First-principles data

[r²SCAN+rVV10] TaNbS2Cl2 (Pm, No. 6): mean width of the phonons, as a share of their frequency, in r2SCAN with dispersion forces at 300 K = 0.3 %, ratio of the lattice thermal conductivity in r2SCAN with dispersion forces at 300 K in the best direction to that in the worst = 24.4, free path beyond which half of the heat is carried at 300 K by the Boltzmann equation in r2SCAN = 123.8 nm, mean lattice thermal conductivity with one isotope of each element at 300 K by the Boltzmann equation in r2SCAN = 34.64 W/(m K), share of the heat-carrying phonons' scattering that is by four-phonon collisions at 300 K by the Boltzmann equation in r2SCAN = 3 %, lattice thermal conductivity in r2SCAN with dispersion forces at 300 K in the best direction = 59.9 W/(m K)
[Boltzmann equation in r²SCAN+rVV10] CsPdCl3 (Ibam), temperature: 300: mean width of the phonons, as a share of their frequency, in r2SCAN with dispersion forces at 300 K = 11.1 %